C [No. 148], (10-11) face, 3.9 Å slab, dangling bonds saturated with H by GGA-PBE (remark: doubtful: it includes the strain energy of another functional's geometry) -> surface energy referenced to the bulk and molecular H2 -1.595 J m-2
4H-Ge [No. 194], (0001) face, 6.7 Å slab, dangling bonds saturated with H by PET-OMAD-S (machine-learned potential) -> surface energy referenced to the bulk and molecular H2 0.268 J m-2